First-principles data

With r2SCAN ΔSCF on r2SCAN+rVV10 geometries, we obtain for a surface Hf atom (bonded to 6 O, and to N of the adsorbate; 0.8 Å below the adsorbate-free surface's top heavy atom) beside intact adsorbed SiMe3(NMe2) on bare monoclinic HfO2(-111) (coverage 0.76 per nm²) (remark: its lab check passed, but had no case like this; its calibration, in a metal, may not carry over; less sure for a transition metal in a compound) a BE(Hf 4f7/2) relative to E_vac of the surface prior to adsorption (single-line experimental calibration) of 21.45 eV.